DFT results

Compound, Space group, Case, Method, Remark, Result
C14 Os2Y, "P63/mmc, No. 194", "(10-10) top surface, current along [-12-10], single crystal with fully diffuse surfaces", PBEsol + a Boltzmann size-effect model, not checked against measurements; its bulk resistivity comes from a calculation that missed its lab check; the phonons aren't converged; the lattice has imaginary phonons at 295 K in one or more functionals; the mean free path is too short for Boltzmann transport to be reliable, thin-film resistivity at 295 K (5 nm thick) 99.2 μΩ cm; thin-film resistivity at 295 K (10 nm thick) 92.5 μΩ cm; thin-film resistivity at 295 K (20 nm thick) 89.4 μΩ cm
hydroxylated m-ZrO2(001) with 7.5 bridging OH/nm², -, "gain peak (mostly the O-H stretch of hydrogen-bonded OH bonded to two Zr; the lower in wavenumber of 2 such) in the infrared difference spectrum (after less before, reacting groups only, field normal to the surface, 20 cm-1 line width) of the step O-H* + SiMe3(NMe2) → O-SiMe3* + HNMe2, 1.1 nm² cell", r2SCAN+rVV10, not checked against measurements; the product may have lower forms, "infrared intensity gained (per cell, as that of one line of the same height) 4.3 km/mol"